First-principles data

formula  symmetry  system  theory  work function [eV]  observed
cerium manganese iron boride (CeMnFeB6)  Pbam, orthorhombic  (311)-oriented surface  r²SCAN  3.7  -
barium nickel nitride (BaNi2N2)  I4/mcm, tetragonal  (101)-oriented surface  r²SCAN  3.2  -
vanadium germanide (VGe)  P2_13, cubic  (201)-oriented surface  r²SCAN  4.4  -
CoS  P4/nmm  (001) surface  r2SCAN+rVV10  4.8  CoS (P63/mmc): work function 4.21 eV (powder, UPS)
MnFe intermetallic  Imma, orthorhombic  (001)-oriented surface  r²SCAN  4.1  -
Ta2Nb6Ge  R-3  (10-11) surface  r²SCAN  4.0  -
iron nickel arsenide (FeNi3As8)  P2/m, monoclinic  (120)-oriented surface  r²SCAN  5.1  -
Ta2Mn3Co  R-3m  (02-21) surface  r²SCAN  4.4  -
divanadium phosphide (V2P)  P-62m, hexagonal  (20-21)-oriented surface  r²SCAN  4.2  -
CaF2-type nickel disilicide (311) surface  -  no spin  r²SCAN  5.0  NiSi2 (Fm-3m): work function 5.03 eV
LiPt2Al intermetallic  I4/mmm, tetragonal  (001)-oriented surface  r²SCAN  3.5  -
MnRhBi3  Cmmm  (010) surface  r2SCAN+rVV10  4.0  -